Computed values

formula & symmetry & theory & theoretical E$_{gap}$ [eV] \\
\hline
LaY$_{4}$ & I4/m & HSE06 & 0.00 \\